* BiSb$_{3}$Se$_{4}$Te$_{2}$ (#8): r2SCAN+rVV10 lattice constant a 19.98 Å, lattice parameter b 4.139 Å, cell parameter along the c axis 7.182 Å, ρ 6.450 g/cc, average nearest-neighbor distance 2.889 Å, lattice parameter β (conventional cell) 96.87 °
* Hf$_{3}$ZrRh$_{2}$ (#99): HISS N(E) within ~0.4 eV of E$_{F}$ 0.491 states/eV per atom
* Hf$_{3}$W$_{2}$ (#166): HSE06 hybrid DFT N(E) within ~0.2 eV of E$_{F}$ 0.444 states/eV per atom, arithmetic mean of the Voigt and Reuss shear moduli 86.64 GPa, E$_{Hill}$ 220.3 GPa, elastic modulus C$_{11}$ 293.5 GPa, elastic modulus C$_{12}$ 120.9 GPa, elastic modulus C$_{13}$ 75.74 GPa
* CuAlSSe (#24): r2SCAN meta-GGA formation energy from the elements -0.86 eV per atom
* AgHg$_{2}$InSe$_{3}$S (#8): HSE06 hybrid DFT computed minimum direct band gap 0.512 eV, harmonic mean of the directional hole effective masses 0.160 m0
* Ga$_{3}$AlP$_{2}$As$_{2}$ (#160), (11-20) in-plane biaxial strain of +3%: r2SCAN meta-GGA E$_{strain}$ 20.54 meV atom⁻¹, ⟨σ$_{∥}$⟩ (tension positive) 4.894 GPa
* Be$_{2}$Zn$_{3}$Se$_{4}$Te (#160), -3% biaxial strain parallel to (11-20), zero out-of-plane strain: SevenNet-0+D3(BJ) (machine-learned potential) frequency of the lowest Γ-point optical mode (negative values denote imaginary frequencies) 32.60 1/cm
* ScZr$_{2}$MgN (#123), at the lattice parameters of ScZr$_{2}$ZnN: HSE06 hybrid DFT frequency of the lowest Γ-point optical mode (negative values denote imaginary frequencies) 198.4 1/cm